ZnBi2Te4, ultrathin sheet, in-plane ε_xx = ε_yy = +1.2% | HSE06@PBE | calculated E_g: 1.0 eV
Ag3BO3 [R-3c, #167], biaxially strained by +1.5% in the (0001) plane, cell otherwise fixed | DFT-PBE | calculated E_g: 0.9 eV